Computed values

Q: What does r2SCAN+rVV10 give for initially bare ZrN(100), after replacing 9.5 N per nm² by 3 F each (0.84 nm² cell) (remark: a rebuilt layer, which a real surface needn't reach; from a provisional projection; its electronic state is in doubt)?
A: The mean F-Zr ICOHP (added F bonded to 2 Zr) is -3.79 eV and the mean F-Zr bond order ICOBI (added F bonded to 2 Zr) is 0.42.